LiZnPO4·H2O(100) surface (space group Pna2_1), H (out of H2O) termination above OH (out of H2O), O, Zn and PO, from the bulk band edges by HSE06 => electron affinity 1.99 eV
BaLa2ZnS5(102) surface (space group I4/mcm), La termination above S, from the bulk band edges by HSE06 => electron affinity 3.10 eV